Simulation summary

Calculations on Ca(111) on MoN(0001) with r²SCAN+rVV10 (remark: this method failed its lab check) yield a work of adhesion (at most twice the metal's surface energy) of 1.25 J/m².

Calculations on Sb(0001) on Mo2N(001) with r²SCAN+rVV10 yield a work of adhesion (at most twice the metal's surface energy) of 0.45 J/m².

With r²SCAN+rVV10, we obtain for Sb(0001) on TaSi2(0001) a work of adhesion (at most twice the metal's surface energy) of 0.48 J/m².

Calculations on Au(111) on Ni2B(112) with r²SCAN+rVV10 yield a work of adhesion (at most twice the metal's surface energy) of 2.90 J/m².